compound; theory; remark; d_min(adatom–Ga) at the saddle point of the lowest-energy hopping path [Å]; elevation above the unadsorbed surface's outermost atom at the activated state of the easiest hop [Å]; atoms-in-molecules (AIM) charge at the saddle point of the minimum-barrier hop [e]; magnitude of the adatom's Hirshfeld spin moment at the transition state of the lowest-barrier hop [μ_B]
lone Ti ad-atom directly on GaAs(110), with no layer in between; r2SCAN+rVV10; functionals disagree on its spin; 2.51; 0.13; 1.15; 1.71